DFT results

DFT-r2SCAN run on FePt2Au (space group R-3m) finished: maximum sphere-projected spin moment = 3.30 μ_B